First-principles data

r²SCAN+rVV10//rev-vdW-DF2 predicts that the reaction Ru(Me-amd)(CO)* → Ru(Me-amd)* + CO* on Ru(10-11) (Me-amd: N,N'-dimethylacetamidinate) (remark: the same calculation in rev-vdW-DF2 missed its lab check; close to its periodic image, so may depend on the cell's size) has an activation barrier from the adsorbed reactant of 0.58 eV. optB88-vdW//rev-vdW-DF2 predicts that the surface reaction CCHCHC_ads → CHCHC_ads + C_ads over Ir(211) (remark: the same calculation in rev-vdW-DF2 missed its lab check; a much lower path may exist) has an activation barrier from the adsorbed reactant of 1.21 eV. rev-vdW-DF2 predicts that SiI₂N(CH₃)₂(ads) → N(CH₃)₂(ads) + SiI₂(ads) on hexagonal MoSi₂(101̄1) (Si termination) (remark: this method missed its lab check; the barrier may be too low, as DFT didn't follow the whole path) has an activation barrier from the adsorbed reactant of 0.37 eV. r²SCAN+rVV10//rev-vdW-DF2 predicts that the decomposition of surface-bound SiH(CH₃)₂ to surface-bound Si(CH₃)₂ and hydrogen adatom on W(110) (remark: the same calculation in rev-vdW-DF2 missed its lab check) has an activation barrier from the adsorbed reactant of 0.13 eV. rev-vdW-DF2 predicts that the reaction Si(CH3)3(N(C(CH3)(NCH(CH3)2))(CH(CH3)2))* → Si(CH3)2(N(C(CH3)(NCH(CH3)2))(CH(CH3)2))* + CH3* on Cu(111) (remark: this method missed its lab check; the surface itself rearranges) has an activation barrier from the adsorbed reactant of 2.12 eV and an energy of the transition state relative to the gas-phase reactant of 1.28 eV. r²SCAN+rVV10//rev-vdW-DF2 gives the decomposition of surface-bound SiH₂F to surface-bound SiH₂ and fluorine adatom on Mo(110) (remark: the same calculation in rev-vdW-DF2 missed its lab check) an activation barrier from the adsorbed reactant of 0.86 eV. RPBE//rev-vdW-DF2 gives cleavage of hydrogen from surface-bound CH₃NH, with CH₂NH and H both staying adsorbed, on Al₃Ta(110) terminated by aluminum an activation barrier from the adsorbed reactant of 2.12 eV. RPBE//rev-vdW-DF2 gives CH₃C(C)CH* → CH₃CC* + CH* on Al/Co-terminated CoAl(110) an activation barrier from the adsorbed reactant of 0.62 eV. optB88-vdW//rev-vdW-DF2 predicts that CN* → C* + N* on Rh(111) (remark: the same calculation in rev-vdW-DF2 missed its lab check) has an activation barrier from the adsorbed reactant of 1.52 eV. rev-vdW-DF2 gives cleavage of hydrogen from surface-bound CH₃N(CH₂)CHCH(CH₃)O, with CH₃CH(O)CHN(CH₂)CH₂ and H both staying adsorbed, on NiSi₂(111) terminated by silicon (remark: this method missed its lab check; the barrier may be too low, as DFT didn't follow the whole path) an activation barrier from the adsorbed reactant of 0.86 eV. rev-vdW-DF2 predicts that CH₂CH* → CH₂* + CH* on Si-terminated TaSi₂(101̄2) (remark: this method missed its lab check) has an activation barrier from the adsorbed reactant of 0.71 eV. rev-vdW-DF2 predicts that cleavage of hydrogen from surface-bound CHCHC, with CCHC and H both staying adsorbed, on Al₃Ti(110) terminated by aluminum (remark: this method missed its lab check) has an activation barrier from the adsorbed reactant of 1.04 eV. r²SCAN+rVV10//rev-vdW-DF2 predicts that the loss of one H atom from adsorbed Ti(NH₂)Br₄ to the N/Ti-terminated TiN(100) surface, leaving Ti(NH)Br₄* and H* (remark: the same calculation in rev-vdW-DF2 missed its lab check) has an activation barrier from the adsorbed reactant of 1.31 eV. optB88-vdW//rev-vdW-DF2 predicts that the reaction cyclo[CH2CH2CH2CHCH2CH2CHCH]* → cod* + H* on Si-terminated IrSi(011) (axes b < a < c) (cod: 1,5-cyclooctadiene) (remark: the same calculation in rev-vdW-DF2 missed its lab check) has an activation barrier from the adsorbed reactant of 1.18 eV.